Computed values

When ScMnPb (space group P4/nmm) is calculated with r2SCAN+rVV10, the magnetic moment per atom is 1.29 Bohr magnetons per atom.
We ran DFT-LDA on Ti5V3Al2N6 (space group P3m1) and found that its density of states N(E) averaged over approximately E_F ± 0.4 eV is 0.500 states/eV per atom.
We ran HSE06 hybrid DFT on N_S in Pb₂SnSTe₂ (space group P3̄m1) (1 out of 4) (remark: doubtful: it includes the strain energy of another functional's geometry) and found that its substitution energy E_sub is 3.64 eV.
We ran HSE06 hybrid DFT on a (001) slab of YNiO₃ (space group Pnma) (d_slab = 5.1 Å) and found that its maximum site-projected spin moment is 0.930 Bohr magnetons.